Ni1 Pd1 Si2 in Pmn2$_1$, orthorhombic, (100)-oriented surface, 6.8 Å film; SevenNet-0 (machine-learned potential); surface energy per unit area 0.99 J m⁻²
Mo1 S2 Te2 W1 in Cm, monoclinic, two-dimensional structure, 2 layers; HSE06@PBE; calculated band gap 1.62 eV
GeSi5N8 in I-4, neutral Si vacancy (site 1 of 2), 28-atom cell, from the pure elements; PET-OMat-S (machine-learned potential); formation energy E$_f$ 10.11 eV
Ga1 In3 Se4 in P3m1, trigonal, neutral Ga vacancy (V$_\text{Ga}$), 32-atom cell; LDA (remark: doubtful); total magnetization of the cell 0.000 μB; highest spin moment of any atom 0.000 μB